reaction MoO2(acac)2* → MoO(acac)2* + O* on Mo(321) precovered with 5.4 CH3 per nm², 1.67 nm² cell, acac: acetylacetonate | RPBE//rev-vdW-DF2 (remark: the layer rearranges into a higher form than its reference, and a lower one may exist; the barrier may be far too high, as the path may not begin at the reactant's lowest pose; the search may have missed a lower arrangement of the layer) | activation barrier from the adsorbed reactant: 0.90 eV